First-principles data

a relaxation time of 10 fs in r2SCAN with spin-orbit coupling predicts that α-PdCl2 [Pnnm] (temperature: 600, doping: 21) has a maximum n-type power factor at 600 K (τ = 10 fs) of 48.2 μW/(cm K²) and a power factor S²σ at optimal hole doping at 600 K for a relaxation time of 10 fs of 39.2 μW/(cm K²). a relaxation time of 10 fs in r2SCAN with spin-orbit coupling gives CdUO4 [R-3m] (temperature: 600, doping: 20) a maximum n-type power factor at 600 K (τ = 10 fs) of 21.7 μW/(cm K²) and a power factor S²σ at optimal hole doping at 600 K for a relaxation time of 10 fs of 51.2 μW/(cm K²).